Calculated properties

- amorphous In-Zn oxide (In:Zn = 5:1), In atom (bonded to 6 O; 2.89 Å from the defect) at interstitial H (charge +1; as a hydroxyl; nearest metals In at 2.6 Å, In at 2.8 Å, In at 2.9 Å, In at 2.9 Å and In at 3.1 Å): DFT-r2SCAN (remark: not checked against measurements; a learned potential made the glass; without the cell's charged background, about 0.2 eV higher per unit of positive charge; with the core hole its sign may differ) initial-state In 1s core-level binding energy shift relative to the In average in the defect-free film 0.08 eV, defect-induced initial-state shift in the In 1s binding energy of the same atom 0.36 eV